Compound, Case, Functional, Remark, Result
zinc blende gallium arsenide, "substitutional selenium impurity at the arsenic site adjacent to interstitial hydrogen, net spin moment: 0 μB for charge +2, 1 μB for charge +1, metastable defect configuration for charge +1", r²SCAN, one charge is never the lowest (negative U); the pair isn't bound at some charges; from an extrapolated curve; such values missed their lab check, "relaxation energy (charge +1, from the geometry of charge +2) 0.26 eV; Huang Rhys factor (charge +1, from the geometry of charge +2) 16"
hexagonal lanthana, "substitutional titanium impurity at the lanthanum site, net spin moment: 1 μB for charge 0, 0 μB for charge -1, metastable defect configuration for charge -1", HISS, a lower electronic state was found; from an extrapolated curve; such values missed their lab check, "relaxation energy (charge -1, from the geometry of charge 0) 0.93 eV; Huang Rhys factor (charge -1, from the geometry of charge 0) 27"